Simulation summary

* LaCuSe2 (space group P21/c): r2SCAN+rVV10 energy separation between the two highest valence bands 0.08 eV
* BiInV2O8 (space group P-3m1): r2SCAN energy separation between the two highest valence bands 0.53 eV
* C14H12B2O4 (space group P21/c): r2SCAN+rVV10 energy separation between the two highest valence bands 0.00 eV
* CH3NH3F (space group R3m): r2SCAN+rVV10 energy separation between the two highest valence bands 0.22 eV
* aluminum tin fluoride AlSnF5 (space group Immm): r2SCAN energy separation between the two highest valence bands 2.28 eV
* Bi2O(PO4) (space group C2/c): r2SCAN energy separation between the two highest valence bands 0.25 eV
* Al8O5(BO4)(BO3)3 (space group C2/m): r2SCAN energy separation between the two highest valence bands 0.28 eV
* strontium lanthanum selenide SrLa2Se4 (space group Cmcm): r2SCAN+rVV10 energy separation between the two highest valence bands 0.12 eV
* orthorhombic TeF6: r2SCAN+rVV10 energy separation between the two highest valence bands 0.00 eV
* KTlSO4 (space group P21/m): r2SCAN energy separation between the two highest valence bands 0.00 eV
* yttrium palladium oxide Y2Pd2O7 (space group Fd-3m): r2SCAN energy separation between the two highest valence bands 0.00 eV
* MgInAlTe4 (space group I-4): r2SCAN+rVV10 energy separation between the two highest valence bands 0.00 eV
* magnesium indium telluride Mg2In2Te5 (space group P-3m1): r2SCAN+rVV10 energy separation between the two highest valence bands 0.00 eV
* C16H10F4O2S2 (space group C2/c): r2SCAN+rVV10 energy separation between the two highest valence bands 0.00 eV
* Cu2Ta4O11 (space group C2/c): r2SCAN energy separation between the two highest valence bands 0.15 eV
* C4H12BrP (space group P63mc): r2SCAN+rVV10 energy separation between the two highest valence bands 0.00 eV
* potassium sodium copper oxide KNa2CuO2 (space group I4mm): r2SCAN energy separation between the two highest valence bands 0.00 eV
* CaSn2Br6 (space group C2/m): r2SCAN+rVV10 energy separation between the two highest valence bands 0.02 eV
* paracelsian (BaAl2Si2O8): r2SCAN energy separation between the two highest valence bands 0.00 eV
* potassium aluminum bromide KAl2Br7 (space group P21/c): r2SCAN+rVV10 energy separation between the two highest valence bands 0.00 eV
* KHC4O4Cl2 (space group P1): r2SCAN energy separation between the two highest valence bands 0.13 eV
* potassium beryllium hydride K2BeH4 (space group Pnma): r2SCAN energy separation between the two highest valence bands 0.00 eV
* barium indium oxide Ba4In6O13 (space group Iba2): r2SCAN energy separation between the two highest valence bands 0.51 eV
* rubidium terbium yttrium telluride Rb3TbY2Te6 (space group C2/m): r2SCAN+rVV10 energy separation between the two highest valence bands 0.00 eV